First-principles data

| Compound | Symmetry | System | Functional | Result |
|---|---|---|---|---|
| NbTiSiGe | Pmmm, #47 | lattice fixed to that of ZrTiSiGe | GGA-PBEsol | avg. NN distance rNN 2.685 angstrom; average Nb-site bond length (12 nearest neighbors) 2.877 angstrom |
| RuNbO₄ | Cmmm, #65 | [001], [010] shear strain component = +0.75% | GGA-PBE | avg. NN distance rNN 2.014 angstrom; minimum first-shell coordination distance d_min of O 2.006 angstrom; distance from oxygen to the furthest atom in its first coordination sphere 2.046 angstrom |
| InSb₃Te₆ | Cm, #8 | [001], [010] shear strain component = +1.8% | r2SCAN+D3(BJ) | avg. NN distance rNN 2.975 angstrom; minimum first-shell coordination distance d_min of Sb 2.913 angstrom; distance from antimony to the furthest atom in its first coordination sphere 3.220 angstrom |
| Ge₅Si₃ | P3m1, #156 | biaxially strained by +2.4% in the (0001) plane, cell otherwise fixed | r²SCAN | avg. NN distance rNN 2.430 angstrom; minimum first-shell coordination distance d_min of Si 2.366 angstrom; distance from silicon to the furthest atom in its first coordination sphere 2.452 angstrom |
| PtCu₂Al₃ | P4/mmm, #123 | [001], [100] shear strain component = +1.12% | r²SCAN | avg. NN distance rNN 2.587 angstrom; minimum first-shell coordination distance d_min of Pt 2.620 angstrom; distance from platinum to the furthest atom in its first coordination sphere 3.102 angstrom |
| α-SnSe | Pnma | +2.4% shear strain between [001] and [100] | rVV10 | avg. NN distance rNN 2.813 angstrom; minimum first-shell coordination distance d_min of Sn 2.810 angstrom; distance from tin to the furthest atom in its first coordination sphere 2.855 angstrom |
| ZrSnSe4 | P-3m1 | +2.4% biaxial strain in the (0001) plane, other dimensions held | PBE+D3(BJ) | avg. NN distance rNN 2.726 angstrom; minimum first-shell coordination distance d_min of Se 2.712 angstrom; distance from selenium to the furthest atom in its first coordination sphere 2.740 angstrom |
| CrMo₃O₁₂ | Pm, #6 | +1% uniaxial deformation along [010], cell otherwise fixed | rVV10 | avg. NN distance rNN 1.750 angstrom; minimum first-shell coordination distance d_min of O 1.579 angstrom; distance from oxygen to the furthest atom in its first coordination sphere 1.956 angstrom |
| Li₃NiC₄ | Immm, #71 | lattice fixed to that of Sc₃NiC₄ | GGA-PBEsol | avg. NN distance rNN 1.782 angstrom; d_avg (Li site to first-shell neighbours) 2.378 angstrom |
| Ba₂NbSnO₆ | P4/mmm, #123 | biaxially strained by +1.6% in the (110) plane, cell otherwise fixed | GGA-PBE | avg. NN distance rNN 2.241 angstrom; minimum first-shell coordination distance d_min of Ba 2.971 angstrom; distance from barium to the furthest atom in its first coordination sphere 3.020 angstrom |
| Sc5GaN6 | P4/mmm | on the lattice of Sc5InN6 | GGA-PBEsol | avg. NN distance rNN 2.220 angstrom; average Ga-site bond length (6 nearest neighbors) 2.233 angstrom |
| GaInSb₂Te₆ | - | freestanding sheet | GGA-PBEsol | avg. NN distance rNN 2.861 angstrom; thickness between the outermost atoms 7.179 angstrom; a 4.139 angstrom; unit-cell parameter b 7.316 angstrom; average Ga-site bond length (6 nearest neighbors) 2.935 angstrom |